First-principles data

With r²SCAN+rVV10, we obtain for Ta(110) on Mg-ended KMgF3(001) (cubic perovskite structure) (remark: this method failed a lab check: a work of adhesion's change between two substrates) a work of separation of 0.63 J/m², a work of adhesion (at most twice the metal's surface energy) of 0.63 J/m² and a contact angle of 141 degrees.
With r²SCAN+rVV10 with HSE06 band edges, we obtain for Fm-3m ScSb(100) on Pn-3m SiC2N4(100) (remark: this method failed a lab check: a barrier's change between two metals on one substrate) an electron barrier of 3.70 eV and a hole barrier of 1.87 eV.
With r²SCAN with HSE06 band edges, we obtain for a MgGa2/4H-SiC (0001) stack (remark: this method failed its lab check) an electron barrier of 1.44 eV and a hole barrier of 1.69 eV.
Calculations on magnesium selenide (100) on a strontium telluride (100) substrate with r²SCAN+rVV10 with HSE06 band edges yield a valence offset (film less substrate) of -0.63 eV and a conduction offset (film less substrate) of -0.29 eV.
With r²SCAN+rVV10 with HSE06 band edges, we obtain for ruthenium diarsenide (010) on a boron arsenide (110) substrate a valence offset (film less substrate) of -0.47 eV and a conduction offset (film less substrate) of -1.23 eV.
With r²SCAN+rVV10, we obtain for R-3m Bi3Se4(0001) on P-3m1 SnSe2(0001) (remark: this method failed a lab check: work of separation) a work of separation of 0.23 J/m².
With r²SCAN+rVV10, we obtain for cubic tantalum nitride (100)/LiTl (100) a work of separation of 1.17 J/m², a shortest distance across of 2.01 Å and a contact potential of 0.53 eV.
Calculations on a film of antimony (01-15) on zinc metastannate (11-20) with r²SCAN+rVV10 with HSE06 band edges (remark: this method failed a lab check: a barrier's change between two metals on one substrate) yield an electron barrier of -0.03 eV and a hole barrier of 3.18 eV.
With r²SCAN+rVV10, we obtain for lutetium oxide (100)/calcium oxide (100) a work of separation of 1.19 J/m², a shortest distance across of 2.07 Å and an interface dipole of 0.29 eV.
With r²SCAN with HSE06 band edges, we obtain for HfGe2 on CdS(0001) (remark: this method failed a lab check: a barrier's change between two contacts on one III–V crystal; this method failed a lab check: a barrier's change between two nitrides or other such compounds on Si or Ge) an electron barrier of -0.45 eV and a hole barrier of 2.61 eV.
With r²SCAN+rVV10 with HSE06 band edges, we obtain for a film of molybdenum diphosphide (010) on magnesium germanium phosphide (110) (remark: this method failed a lab check: a barrier's change between two metals on one substrate) an electron barrier of 0.94 eV and a hole barrier of 1.15 eV.
Calculations on ferroelectric orthorhombic hafnium oxide (210)/tantalum pentoxide (100) with r²SCAN+rVV10 yield a work of separation of 2.05 J/m², a shortest distance across of 1.99 Å and an interface dipole of -0.57 eV.